2-atom Nb cluster adsorbed on Si(111) whose top Si atoms each carry one CH3, lowest total energy among the structures sampled, no cluster-surface reaction; r²SCAN+rVV10 (remark: this method missed its lab check; an atom lies within the surface; includes the cost of raising sunken adatoms to the surface; rests on an intact structure that is metastable against reacting with the surface); binding energy per atom against isolated adatoms (positive if bound): -0.71 eV; energy to detach one atom as an isolated adatom: -1.42 eV